Crystal, Space group, Functional, Band gap by PBE0 [eV]
SrIn2Cl4, "I-42d, #122", PBE0, 4.44
CdSeO3, "Pnma, #62", PBE0, 5.43
monoclinic ScOF, "P21/c, #14", PBE0, 7.17
Ac2MgZrO6, "P21/c, #14", PBE0, 6.90
Ga3AsO6, "P-3, #147", PBE0, 5.73